Compound & Case & Method & Remark & 0 K thermochemical limit for the reaction [eV] \\
\hline
gas-phase ion-pair formation e⁻ + Cu(nacnac)(CNMe) → Cu(CNMe)⁻ (as loosely held pieces) + nacnac⁺ (rearranged) + e⁻ & CNMe: methyl isocyanide, nacnac: N,N'-dimethyl-2,4-pentanediiminato & ωB97M-V//ωB97X-D3(BJ) & not checked against measurements & 7.72 \\
the gas-phase dissociative electron attachment e⁻ + SeMePh → SeMe⁻ + Ph & - & ωB97M-V//ωB97X-D3(BJ) & not checked against measurements & 1.45 \\
gas-phase dissociative electron attachment e⁻ + PMe2(tBu) → PMe2⁻ + tBu & - & PBE0-D3(BJ)//ωB97X-D3(BJ) & not checked against measurements & 2.13 \\
gas-phase ion-pair formation e⁻ + AlMe3(NMe3) → AlMe3⁻ + NMe3⁺ + e⁻ & - & CCSD(T)//ωB97X-D3(BJ) & not checked against measurements & 9.09 \\
gas-phase ion-pair formation e⁻ + As(NMe2)3 → As(NMe2)2⁻ + NMe2⁺ (rearranged) + e⁻ & - & PBE0-D3(BJ)//ωB97X-D3(BJ) & not checked against measurements & 7.42 \\
gas-phase dissociative electron attachment e⁻ + Hf(SiCl3)(NMe2)3 → Hf(NMe2)3 + SiCl3⁻ & - & PBE0-D3(BJ)//ωB97X-D3(BJ) & not checked against measurements & 0.70 \\
the gas-phase ion-pair formation e⁻ + TiPh(OMe)3 → Ti(OMe)3⁺ + Ph⁻ + e⁻ & - & PBE0-D3(BJ)//ωB97X-D3(BJ) & not checked against measurements & 8.49 \\
gas-phase ion-pair formation e⁻ + Hf(NHMe)(NMe2)3 → Hf(NMe2)3⁺ + NHMe⁻ + e⁻ & - & B2GP-PLYP-D3(BJ)//ωB97X-D3(BJ) & not checked against measurements & 9.16 \\
gas-phase ion-pair formation e⁻ + Al(OH)(Me-amd)2 → Al(Me-amd)2⁺ + OH⁻ + e⁻ & Me-amd: N,N'-dimethylacetamidinato & PBE0-D3(BJ)//ωB97X-D3(BJ) & not checked against measurements & 7.51 \\
gas-phase dissociative electron attachment e⁻ + BCl2(acac) → BCl(acac) + Cl⁻ & acac: acetylacetonato & CCSD(T)//ωB97X-D3(BJ) & not checked against measurements & -0.23 \\
gas-phase dissociative ionization e⁻ + CrO2(NEtMe)2 → CrO2(NEtMe) + NEtMe⁺ (rearranged) + 2 e⁻ & - & r2SCAN-D4//ωB97X-D3(BJ) & not checked against measurements; the double hybrid and the other functionals disagree & 7.91 \\
gas-phase dissociative ionization e⁻ + Ge(iPr)Cl3 → Ge(iPr)Cl2⁺ + Cl + 2 e⁻ & - & CCSD(T)//ωB97X-D3(BJ) & not checked against measurements & 11.50 \\
the gas-phase dissociative electron attachment e⁻ + BCl2(NC4H8) → BCl2 + NC4H8⁻ & ligand: pyrrolidino & PBE0-D3(BJ)//ωB97X-D3(BJ) & not checked against measurements & 4.80 \\
gas-phase dissociative electron attachment e⁻ + Ni(OH)(iPr-amd) → Ni(OH) + iPr-amd⁻ & iPr-amd: N,N'-diisopropylacetamidinato & ωB97M-V//ωB97X-D3(BJ) & not checked against measurements & 1.83 \\
gas-phase ion-pair formation e⁻ + RhCp(vtms)(CO) → Rh(vtms)(CO)⁺ (rearranged) + Cp⁻ + e⁻ & vtms: vinyltrimethylsilane & ωB97M-V//ωB97X-D3(BJ) & not checked against measurements & 8.11 \\
the gas-phase dissociative ionization e⁻ + Cr(CO)4(PH3) → Cr(CO)4⁺ + PH3 + 2 e⁻ & - & ωB97M-V//ωB97X-D3(BJ) & not checked against measurements; far from the other functionals; a ground state's spin is unsure & 7.53 \\